When MoCl5 adsorbed on a full inhibitor layer of methanethiol (bound by MeSH → CH3S* + ½ H2; 7.8 per nm²), less one molecule per cell, on Mo (110), bare (A = 1.54 nm² per cell) is calculated with r2SCAN+rVV10 (remark: not checked against measurements; the adsorbed precursor is ionized, so this holds only at about one per cell), the molecular adsorption energy (negative if bound) is -2.75 eV.
We ran HSE06-D3(BJ)//r2SCAN+rVV10 on (1-ethyl-1,4-cyclohexadiene)(ethylbenzene)ruthenium adsorbed on amorphous Ta2O5 with 4.7 OH per nm² (1.27 nm² cell) (remark: not checked against measurements; one patch of a glass that a learned potential made; the slab has a lower form) and found that its molecular adsorption energy (negative if bound) is -1.70 eV.
When H2O adsorbed on a full inhibitor layer of butanethiol (bound by BuSH + OH* → C4H9S* + H2O; 4.1 per nm²) on amorphous WO<sub>3</sub> with 4.1 OH/nm² (model of the native oxide on W) (A = 1.46 nm² per cell) is calculated with rev-vdW-DF2//r2SCAN+rVV10 (remark: r2SCAN+rVV10 missed its lab check on layers' densities and losses; one patch of a glass that a learned potential made), the molecular adsorption energy (negative if bound) is -0.48 eV.
We ran HSE06-D3(BJ)//r2SCAN+rVV10 on Si2H6 adsorbed on pristine Si<sub>0.5</sub>Ge<sub>0.5</sub>(100) with tilted dimers in a p(2×2) arrangement (A = 1.22 nm² per cell) (remark: not checked against measurements; one random arrangement of the alloy) and found that its molecular adsorption energy (negative if bound) is -0.82 eV.
When MoO2Cl2 adsorbed on a full inhibitor layer of HCOOH (bound by HCOOH + OH* → CHO2* + H2O; 4.5 per nm²), less one molecule per cell, on amorphous Al<sub>2</sub>O<sub>3</sub> with 7.2×10¹⁴ OH/cm² (A = 1.11 nm² per cell) is calculated with optB88-vdW//r2SCAN+rVV10 (remark: not checked against measurements; one patch of a glass that a learned potential made; the slab has a lower form), the molecular adsorption energy (negative if bound) is -0.94 eV.
We ran r2SCAN+rVV10 on bis(tert-butylimido)bis(dimethylamido)molybdenum adsorbed on a full inhibitor layer of acetylacetone (enol) (bound by Hacac → C5H7O2* + ½ H2; 2.7 per nm²) on bare W(110) (1.48 nm² cell) (remark: not checked against measurements) and found that its molecular adsorption energy (negative if bound) is -0.90 eV.
When tricarbonyl(trimethylenemethane)ruthenium adsorbed on a full inhibitor layer of 3-hexyne (bound by hexyne + H* → C6H11*; 2.7 per nm²), less one molecule per cell, on amorphous TiO2 with 4.1 OH per nm² (1.46 nm² cell) is calculated with ωB97M-V//r2SCAN+rVV10 (remark: not checked against measurements; one patch of a glass that a learned potential made), the molecular adsorption energy (negative if bound) is -0.78 eV.
We ran r2SCAN+rVV10 on MoCl5 adsorbed on a full inhibitor layer of acetic acid (bound by AcOH → C2H3O2* + ½ H2; 5.6 per nm²) on clean TiN (100) facet (A = 1.78 nm² per cell) (remark: not checked against measurements; the adsorbed precursor is ionized, so this holds only at about one per cell) and found that its molecular adsorption energy (negative if bound) is -2.05 eV.